r²SCAN-D4//ωB97X-D3(BJ) predicts that gaseous WCl5(py) (name: pentachloro(pyridine)tungsten) (remark: not checked against measurements) has an IP_vert of 7.64 eV, an adiabatic ionization energy of 7.54 eV, an EA (vertical) of 2.63 eV, an EA_ad of 2.98 eV and an anion VDE of 3.11 eV.
rev-vdW-DF2//r²SCAN+rVV10 gives the etch step (*Si)(*SiH)2SiBr + Br(g) → (*SiH)2SiBr2 + *Si• (Br• breaking the Si-Si back bond) on Si(110) whose top-layer Si atoms each carry one H (A = 1.25 nm² per surface cell) (remark: r2SCAN+rVV10 missed its lab check on barriers; a barrierless path may exist; a lower path may exist; semilocal DFT tends to lower or remove radicals' barriers; the etchant has already bound at the start; the saddle covers only part of the step; the saddle may be that of another motion) a reverse activation energy of 0.55 eV.
ωB97M-V/C-PCM//B3LYP-D4 gives the Si–H bond-breaking reaction of the model silicon cluster SiH(SiH₃)F-H with OH⁻ in water (plus 3 explicit H2O, etchant conc. 1 M, proceeding associatively) (remark: this method missed its lab check; another path, with a much lower barrier, may be taken instead; rough, as its top isn't a saddle) a ΔG‡ at 25 °C (maximum rise in G from the reactants or any prior minimum) of 45.5 kJ/mol and a common logarithm of the transition-state theory (TST) rate per bond per second in 1 molar etchant at 25 °C of 4.8.
r²SCAN ΔSCF on r²SCAN+rVV10 geometries predicts that a surface Ti atom (bonded to H and 7 Si, and to Si of the adsorbate; 0.1 Å above the adsorbate-free surface's top heavy atom) beside intact adsorbed SiH3Cl on pristine (001) facet of C54-type TiSi₂ (adsorbed at an areal density of 0.64/nm²) (remark: its lab check passed, but had no case like this; the thin slab distorts; the surface is metastable, as it has a lower form; at best metastable, as a reacted form is lower) has a ΔBE(Ti 2p3/2) vs. the substrate peak of 0.53 eV, an initial-state part of BE(Ti 2p3/2) − BE(substrate Ti 2p3/2) of 0.77 eV and a Ti 2p3/2 XPS shift due to final-state effects, measured from the substrate's own peak of -0.24 eV.
LC-ωPBE gives Ge dangling bond back-bonded to two Ge and one O near the SiO₂/Ge(001) interface (0.6 Å into the Ge from interface 1, total charge 0, reaction: Ge• + HCl → Ge-Cl + H) (remark: one path at one site in one model; a route with other bond changes is lower; the released atom ends up bonded, not free; an end point may not be fully relaxed; may include a change elsewhere in the stack; more than one step, with one saddle converged; not checked against measurements) an energy of the transition state with respect to the neutral dangling bond plus free HCl of 2.24 eV.
PBEsol gives interstitial Ta in cubic Y2O3 (Ia-3) (in the lowest form on its migration path) (remark: not checked against measurements) an Ω_rel for q = +2 with E_F at the valence-band maximum of 13.3 Å³ and a relaxation volume ΔV_rel of the +2 charge state, Fermi energy at the conduction band edge of 21.5 Å³.
HSE06 predicts that As on Si's site with added H near the interface of HfO2/SiO2 on Si0.75Ge0.25(001) strained to Si (3.1 Å into the Si0.75Ge0.25 from interface 1, the upper (001) face of Si0.75Ge0.25 against SiO2) (remark: one site in one model; the passivant doesn't stay bonded at the defect; not checked against measurements) has a passivation reaction energy relative to H₂ molecules, with the Fermi level at Si₀.₇₅Ge₀.₂₅ midgap (negative if exothermic) of 0.79 eV.
LAK on r²SCAN geometries predicts that an O atom (bonded to 1 In and 2 Ga; 2.93 Å from the defect) at interstitial H (charge -1; as H on metal; nearest metals In at 1.7 Å, Ga at 2.3 Å, Ga at 2.7 Å, Ga at 2.9 Å and Ga at 3.0 Å) in a-InGaO (In:Ga = 1:5) (remark: such values missed their lab check; a learned potential made the glass; usually not the lowest form at this charge; includes a lasting rearrangement of the glass) has a ¹⁷O C_Q of 3.57 MHz.
r²SCAN+rVV10 predicts that the removal of one surface atom as IrF4(g) on initially bare Ir(100), after adsorbing 6.8 F per nm² (1.18 nm² cell) (remark: not checked against measurements; an upper bound) has a lowest-energy removal cost among the sites examined, any ligands taken off the surface of 6.07 eV.
harmonic transition-state theory on RPBE//rev-vdW-DF2 predicts that the reaction Hf(N(CH3)2)3(NH2)(Cp)* + H* → Hf(N(CH3)2)2(NH2)(Cp)* + HN(CH3)2* on Hf/N-terminated HfN(100) (remark: a much lower path may exist) has a log10 of the forward rate constant in s⁻¹ at 200 °C, per site at unit coverages of -6.4, a log10 of the forward rate constant in s⁻¹ at 300 °C, per site at unit coverages of -2.9, a log10 of the forward rate constant in s⁻¹ at 400 °C, per site at unit coverages of -0.5 and a log10 of the reverse rate coefficient in s⁻¹ per surface site at 300 °C, for unit coverages of the reacting species of -6.0.
HSE06 ΔSCF on r²SCAN+rVV10 geometries gives a C atom (in C3NiO3; bonded to O and Ni; one of 2 alike) of the adsorbed product of the step Ni(CO)4 → Ni(CO)3* + CO on hydroxylated m-HfO₂(1̄11) with terminal and bridging OH coverages of 2.3 and 2.3 nm⁻² (adsorbed at an areal density of 0.76/nm²) (remark: not checked against measurements; the product may have lower forms; less sure, as electrons probably drifted into a level that the hole pulls down) a ΔBE(C 1s) vs. C bonded to O and Ni in Ni(CO)₄(g) of -1.55 eV.
DD-r²SCAN predicts that Co on In's site in bixbyite In2O3 (Ia-3) (on the In site with 6 O neighbours at a mean 2.18 Å, net spin 4 μB at charge 0 and 3 μB at charge -1) (remark: the carrier changes its orbital on the way; a real capture probably passes through an excited state; such barriers missed their lab check, and real ones can be far lower) has a height of the crossing point above the initial-state minimum in the configuration coordinate diagram, electron capture at q = 0 of 0.00 eV and an electron capture barrier from Marcus theory (initial charge state 0) of 0.00 eV.
r²SCAN gives rhodium monosilicide (P2₁3, No. 198) (B20 structure, tension along [100], transverse stresses relaxed) a small-strain Young's modulus of 230 GPa.
r²SCAN on HSE06 geometries gives F on O's site next to Mg on Al's site in α-Al2O3 (R-3c) (charge +1, spin 1/2, about C1 symmetry, nucleus: Al with 6 O at 1.83 to 1.98 Å, 1.88 Å from the atom with the most spin) (remark: HSE06, which gave the structure, may spread the hole too far; the isotropic part lacks core polarization) an a_iso(²⁷Al) of -18.6 MHz and an axial part b of the aluminum-27 hyperfine interaction (A∥ = A_iso + 2b) of 0.50 MHz.
ωB97M-V/SMD//B3LYP-D4 predicts that the breaking of the Ga-N bond in a cluster model of GaN, GaCl₂(H₂O)-NH₂, on reaction with H₃PO₄ in the aqueous phase (microsolvated by 3 extra waters, 1 mol/L etchant, metal binds the entering ligand first) (remark: this method missed its lab check; the metal has fewer neighbors than in many solids, so may react far more easily than its film; the metal may hold too few waters; ωB97M-V's barriers on metals are below measured ones) has a gas-phase electronic energy component of the Gibbs free energy of activation at 25 °C of 6.8 kJ/mol, a ΔΔG‡_solv (continuum model, 25 °C) of 63.7 kJ/mol, a zero-point energy contribution to the Gibbs free energy of activation at 25 °C of -16.1 kJ/mol, a thermal enthalpy term in the activation free energy at 25 °C of 1.1 kJ/mol and an entropic barrier −TΔS‡ at 25 °C of -5.0 kJ/mol.
r²SCAN gives an O atom (bonded to 1 In, 1 Ga and 2 Zn; 3.16 Å from the defect) at an O vacancy holding one H (charge -1; as H on metal; the missing O was bonded to 2 In and 2 Zn; nearest metals Zn at 1.7 Å, Zn at 2.0 Å, In at 2.3 Å, In at 2.4 Å and Ga at 3.5 Å) in amorphous In-Ga-Zn oxide (In:Ga:Zn = 5:1:3) (remark: such values missed their lab check; a learned potential made the glass; it may ionize in a larger cell; metals trap two of the electrons, and in HSE06 such forms are almost never as stable as charge +1) a ¹⁷O C_Q of -3.49 MHz and a quadrupolar asymmetry of 0.32.
one-shot HSE06 on r²SCAN+rVV10 orbitals and geometries gives a (0001)-cut slab of B4 (wurtzite, P63mc) AlN with 7 cationic layers and vacuum on both sides (2×2 cell, 3 OH⁻ on the positive face and 3 H⁺ on the negative face, 1 Sc substituting Al per 33 Å² cell, dopants in the outermost cation layer of the positive face) (remark: not checked against measurements; includes a lasting rearrangement of the host; sensitive to the arrangement of H; the k-mesh can miss a band edge) an ionisation energy E_I on the P+ side of 5.88 eV, an ionisation energy at the polarisation's negative face of 3.96 eV, an E_ea (positively polarised face) of 2.74 eV, an electron affinity (negative polarization face) of 0.82 eV and a calculated electronic band gap (counting any surface states) of 3.14 eV.
BEEF-vdW on rev-vdW-DF2 geometries gives an ordered monolayer of the carboxylic acid C9H18O2 (R-COOH → RCOO* + H*, R = octyl, H* on a surface anion) on (001) face of bare monoclinic ZrO₂ (remark: not checked against measurements; the surface may rebuild to a lower form; a small difference, which magnifies errors; at one density or more, includes a rearrangement of the surface) a ΔE_rxn per additional molecule for a coverage change from 2.48 to 3.73 nm⁻² (exothermic if negative) of -1.6 eV.
CCSD(T)//ωB97X-D3(BJ) gives the gas-phase dissociative electron attachment e⁻ + W(CO)3(NH3) → W(CO)3⁻ + NH3 (remark: not checked against measurements) a thermodynamic energy threshold E_thr at 0 K of -0.27 eV.
HSE06 on r²SCAN+rVV10 geometries predicts that P42/nmc tetragonal HfO₂ containing 6.25% yttrium and 6.25% phosphorus on the metal sites (relaxed lattice parameters and positions (zero stress), one Hf₂₈Y₂P₂O₆₄ SQS, no configurational averaging) (remark: the same calculation in r2SCAN+rVV10 missed its lab check; the tetragonal cell is distorted, and is tetragonal only on average) has a relative energy with respect to the ferroelectric Pca2_1 phase of -87.2 meV per formula unit.
RPBE on rescaled r²SCAN geometries predicts that one additional O atom incorporated in an amorphous Ru₈₀P₂₀ matrix (most favorable site in a single supercell, 1.92, 2.04, 2.05 and 2.10 Å from nearby Ru atoms, zero-point energy not included) (remark: not checked against measurements; a most stable site has a host atom moved to another place, and a lower one may have been missed; a learned potential made the glass) has an energy of solution per solute atom at the most favorable site with respect to gas-phase triplet O₂ of -0.19 eV.
rev-vdW-DF2 predicts that atomic O adsorbed on Rh(211) precovered with 9.4 CO per nm² (1.07 nm² cell) (remark: this method missed its lab check on clean surfaces) has a reaction energy of formation from gaseous H₂O and gaseous H₂ of 0.96 eV and a change in adsorption energy relative to the clean surface (positive = weaker binding) of 0.87 eV.
r²SCAN gives a regular silicon–oxygen bond near the interface of monoclinic HfO₂(001) on amorphous SiO₂ (0.6 Å into the amorphous SiO2 from interface 1, total charge 0, reaction: Si-O + HF → Si-F + H-O) (remark: one path at one site in one model; the bonds that change differ from those named; an end point may not be fully relaxed; the path dips below its end; not checked against measurements) a ΔE_FS vs. neutral site + HF(g) of 0.19 eV.
harmonic transition-state theory on rev-vdW-DF2 predicts that the reaction Mo(N(CH3)2)4* → Mo(N(CH3)2)3* + N(CH3)2* on Si-terminated Mo5Si3(110) (remark: this method missed its lab check on barriers; the barrier may be far too high, as the top wasn't joined to the reactant; no saddle, as the path falls straight to the products) has a 200 °C forward rate constant, log10(k/s⁻¹) of 9.1, a 300 °C forward rate constant, log10(k/s⁻¹) of 9.6, a 400 °C forward rate constant, log10(k/s⁻¹) of 9.9, a log10 of the reverse rate coefficient in s⁻¹ per surface site at 300 °C, for unit coverages of the reacting species of -4.4 and a log10 γ at 300 °C, γ = reaction probability per gas-surface collision of 0.0.
LAK on r²SCAN geometries gives an In atom (neighbours O at 2.09, 2.11, 2.15, 2.17 and 2.34 Å; nearest metal Ga at 3.04 Å; 4.83 Å from the defect) at an O vacancy with two H 2.4 and 2.7 Å away (charge +1; as H2; the missing O was bonded to 1 In, 1 Ga and 1 Zn; the metals nearest to the vacant site are Ga at 2.0 Å, Zn at 2.0 Å, In at 2.9 Å, Ga at 3.1 Å and Ga at 3.2 Å) in a-InGaZnO (In:Ga:Zn = 1:2:1) (remark: a learned potential made the glass; this form is never the stable one in HSE06) an atomic s spin population ρ_s in the PAW sphere of 0.003 electrons, an atomic p spin population (PAW sphere) of 0.000 electrons and a l = 2 spin population in the atom's PAW augmentation sphere of 0.000 electrons.
rev-vdW-DF2 predicts that an ordered monolayer of the carboxylic acid C3H6O2 (R-COOH → RCOO* + ½ H2, R = ethyl) on clean Ni(111) (5.5 molecules/nm², 2 per cell) (remark: this kind of calculation missed its lab check; such changes were mostly too negative) has a work-function modification Δϕ due to the coating of -1.50 eV.
r²SCAN + T-matrix and Boltzmann transport gives Cr at the Ga position in gallium monophosphide (charge state -1, 4 unpaired electrons, free-carrier scattering neglected, defect concentration 1 × 10²⁰ cm⁻³) (remark: this method missed its lab check on dopants that give free carriers; the defect's scattering is probably a little low; leaves out scattering by the defect's spin or reorientation; rough, as its electronic state depends on the k-points) a lattice thermal conductivity κ_L at 300 K for a boundary mean free path of 20 nm of 6.02 W/(m·K), a lattice thermal conductivity κ_L at 300 K for a boundary mean free path of 100 nm of 11.4 W/(m·K) and a lattice thermal conductivity κ_L at 300 K for a boundary mean free path of 1000 nm of 16.2 W/(m·K).
r²SCAN+rVV10 gives a top Hf atom (originally bonded to 6 F) carrying 2 tfac (the surface has 2 F fewer; tfac = trifluoroacetylacetonate) on HfF₄(100) (A = 1.52 nm² per surface cell) (remark: a state may be metastable) a Bader partial charge on the hafnium atom of 2.92 e, a Σq_Bader over the ligands of -1.23 e, an outward displacement of the Hf atom of -0.01 angstrom, a d_min(Hf–surface) of 2.05 angstrom and a residual coordination number of the Hf atom to the surface of 5.
PBE0-D3(BJ)//ωB97X-D3(BJ) predicts that the gas-phase ligand exchange Cu(P(CH3)3)(acac) + AlCl3 → Cu(P(CH3)3)Cl + Al(acac)Cl2 (acac: acetylacetonate) (remark: not checked against measurements) has a Δ_rH(298 K) of -183.8 kJ/mol.
RPBE on r²SCAN geometries gives La migration by the vacancy mechanism in Ta (Im-3m) (on Ta's site, paired with a vacancy of Ta) (remark: not checked against measurements) an E_m (3D) of 1.43 eV, a highest saddle-point energy for solute jumps, relative to the most stable solute–vacancy pair of 1.43 eV and a solute–vacancy binding enthalpy at 0 K (positive when the pair is bound) of 1.39 eV.
ωB97M-V/SMD//B3LYP-D4 gives the aqueous cleavage of the Si-Ge bond of Si(GeH3)(OH)F-GeH3 (a cluster model of SiGe) by HF2⁻ (3 further explicit waters, etchant at 1 mol/L, associative path) (remark: this method missed its lab check) a G_rel of the reactant complex (RC) at 25 °C, with the infinitely separated reactants set to zero of 18.3 kJ/mol, a ΔG‡(TS1) vs. separated reactants (Si–F formation, 25 °C) of 22.6 kJ/mol, a relative Gibbs energy of intermediate 1 (adduct, 25 °C, separated reactants = 0) of 5.7 kJ/mol, a Gibbs energy of the 2nd intermediate with respect to the infinitely separated reactants at 25 °C (bond ruptured, new group attached to the centre) of 22.6 kJ/mol, a Gibbs free energy change at 25 °C from the isolated reactants to the third transition state (transfer of hydrogen) of 27.0 kJ/mol and a product-complex free energy at 25 °C, referenced to the free reactants of -115.8 kJ/mol.
G0W0@ωB97X-D3(BJ)//ωB97X-D3(BJ) gives gaseous SbH2(OSiMe3) (name: dihydrido(trimethylsiloxo)antimony) an ionisation energy of occupied level 1, counted from the highest, degenerate levels grouped of 9.7 eV.